Simulation summary

| formula | symmetry | case | theory | vacuum work function [eV] |
|---|---|---|---|---|
| (010) RuTi2 surface | Cmcm | 13.2 Å film | vdW-DF-cx | 4.54 |